{"formula": "Na2AgPO4", "sg": "I-42m, tetragonal", "xc": "GGA-PBEsol", "cell volume per atom [A^3/atom]": 13.6}
{"formula": "Lu2Ge2O7", "sg": "C2/m, monoclinic", "xc": "r2SCAN+D3(BJ)", "CBM effective mass [mₑ]": 0.41}
{"formula": "RbAlPH", "sg": "P63mc, hexagonal", "case": "+3% (0001) biaxial strain", "xc": "LDA", "cell volume per atom [A^3/atom]": 21.4}
{"formula": "NaRhS2", "sg": "R-3m", "xc": "HSE", "calculated E_gap [eV]": 2.02}
{"formula": "Li2BaCaSbAs", "sg": "C2/m, monoclinic", "xc": "GGA-PBEsol", "remark": "doubtful: it relaxed to a cell whose proportions differ from the given one's by over 8%", "incompressibility [GPa]": 39}
{"formula": "In2BiPO8", "sg": "Immm", "xc": "AM05", "remark": "doubtful: it includes the strain energy of another functional's geometry", "E_mix (ref. InBiO4 and InPO4, both Cmmm) [meV/atom]": 34.87}
{"formula": "MgTe", "sg": "R-3m, rhombohedral", "xc": "LDA", "remark": "without LO-TO splitting", "highest optical phonon frequency at Γ [cm^-1]": 268}
{"formula": "Pt8Co2ZnHg", "sg": "I4/mmm", "xc": "MACE-MPA-0 (machine-learned potential)", "cell volume per atom [A^3/atom]": 15.1}